DFT results

When SrMgCl4 (P4/mmm) is calculated with PET-MAD-S 1.6 (machine-learned potential), the E_f is -2.30 eV atom⁻¹.

We ran MACE-MPA-0 (machine-learned potential) on AgZn2OH3 (P4/mmm) and found that its volume per atom is 11.7 Å3/atom.

When SrNi2Ag3 (P6/mmm) (-0.5% biaxial strain parallel to (0001)) is calculated with PBEsol, the total energy per atom referenced to zero strain is 0.445 meV atom⁻¹ and the average in-plane stress (tensile positive) is -0.821 GPa.

We ran PBE+D3(BJ) on TaNbO2S2 (Cm) (+1.6% biaxial strain parallel to (100)) and found that its N(E) within ~0.2 eV of EF is 0.430 states/eV per atom, its total energy per atom referenced to zero strain is 8.813 meV atom⁻¹ and its average in-plane stress (tensile positive) is 5.602 GPa.

We ran MACE-MPA-0 (machine-learned potential) on Na2Bi2O3Se (Imm2) and found that its E_f is -1.23 eV atom⁻¹.

We ran r²SCAN on Pd3IrPt2Ge3 (Pm) (+1.5% biaxial strain parallel to (010)) and found that its longest Pd bond length in the first coordination shell is 3.145 Å and its strain perpendicular to the (010) plane is -2.325 %.

When Ga3Ge2 (P4/mbm) is calculated with MACE-MPA-0 (machine-learned potential), the volume per atom is 19.7 Å3/atom.

We ran PBE on a sheet of MoSeTe (+1.5% uniaxial strain in its plane, at right angles to a shortest lattice vector) and found that its me* is 0.59 m₀.

We ran r²SCAN on Nb4AsP3 (Cc) (ordered Cc structure with 38% unlike-atom pairs) (remark: doubtful: it includes the strain energy of another functional's geometry) and found that its energy relative to the ordered C2 structure is -5.046 meV atom⁻¹.

When Ga2AlP3 (P3m1) is calculated with LDA, the hole eff. mass (directional harmonic avg.) is 0.301 m₀.

When CoCu2 (I4/mmm) is calculated with PBEsol (remark: without LO-TO splitting), the highest phonon wavenumber at q = 0 (without LO–TO splitting) is 254 1/cm.

When PbSiO3 (Pm-3m) (fixed PbGeO3 cell) is calculated with r²SCAN, the Poisson's ratio (Hill) is 0.235.

We ran vdW-DF-cx on SnGeS4 (P-3m1) and found that its hole eff. mass (directional harmonic avg.) is 0.600 m₀.

We ran r²SCAN on RhPt2 (P-3m1) ((0001) plane strained biaxially by +2.25%, remaining dimensions unchanged) and found that its N(E) within ~0.2 eV of EF is 1.898 states/eV per atom and its Fermi-surface average of vF is 3.479 10⁵ m/s.

When Ca2BiBr (P-6m2) is calculated with PBE, the E_f is -1.23 eV atom⁻¹.

When SnSi3O8 (C2/m) (-0.5% biaxial strain in the (100) plane) is calculated with rigid-ion Morse (force field), the total energy per atom referenced to zero strain is 0.749 meV atom⁻¹ and the average in-plane stress (tensile positive) is -2.611 GPa.

When Sn6Ge3Si (R3m) ((0001) plane strained biaxially by +1.6%, remaining dimensions unchanged) is calculated with PBE, the average nearest-neighbour interatomic distance is 2.707 Å, the smallest first-neighbour distance of tin is 2.637 Å and the longest Sn bond length in the first coordination shell is 2.892 Å.

When Zr2CP (P4/mmm) is calculated with PBEsol, the calculated electronic band gap is 0.00 eV.

When YGa2AlN4 (Pm) (+1.6% uniaxial strain along [100]) is calculated with PBEsol, the total energy per atom referenced to zero strain is 1.708 meV atom⁻¹ and the uniaxial tensile stress (negative in compression) is 2.899 GPa.

In the lab, unstrained GaN (2H, P63mc) shows a band gap of 3.4 eV. When wurtzite GaN (P6_3mc) (-1% uniaxial deformation along [1-100]) is calculated with GW (G0W0 from PBE), the calculated direct band gap is 2.533 eV.

When PbSnTe2 (Pmma) (+0.5% biaxial strain parallel to (001)) is calculated with WC (remark: doubtful), the N(E) within ~0.2 eV of EF is 0.099 states/eV per atom.

We ran optB88-vdW on HfMoS4 (C2/m) and found that its N(E) within ~0.2 eV of EF is 0.604 states/eV per atom.

We ran PBEsol on Au4InGa (C2) and found that its N(E) within ~0.2 eV of EF is 0.288 states/eV per atom.

We ran PBEsol on α-Si3N4 (+1.5% biaxial strain parallel to (0001)) and found that its strain perpendicular to the (0001) plane is -0.822 %.

When Hf2ZrSe5Te (Cm) (+3% biaxial strain parallel to (100)) is calculated with optB88-vdW, the calculated electronic band gap is 0.28 eV.

We ran LDA on Mn2GaAl (Pmmm) (spins alternating (001) planes) and found that its N(E) within ~0.4 eV of EF is 0.927 states/eV per atom and its maximum atom-resolved spin moment is 2.801 Bohr magnetons.

We ran MACE-MPA-0 (machine-learned potential) on YLuTa2O8 (P2) ((001) plane strained biaxially by +3%, remaining dimensions unchanged) and found that its total energy per atom referenced to zero strain is 16.99 meV atom⁻¹ and its average in-plane stress (tensile positive) is 7.300 GPa.

When SnPb2Se2Te (P-3m1) is calculated with SevenNet-l3i5 (machine-learned potential), the bulk modulus is 43 GPa.

We ran LDA on Al4B2N3As3 (P3m1) and found that its N(E) within ~0.4 eV of EF is 0.184 states/eV per atom.

When CrP (P63/mmc) (started as wurtzite) is calculated with PET-OMat-S (machine-learned potential), the energy difference ΔE with respect to the Pnma phase is 445.4 meV atom⁻¹.

We ran PET-OMat-S (machine-learned potential) on SnSiP2 (P3m1) and found that its E_f is -0.03 eV atom⁻¹.

When Pb2HfZrO6 (R3m) is calculated with SevenNet-l3i5+D3(BJ) (machine-learned potential), the E_f is -2.56 eV atom⁻¹.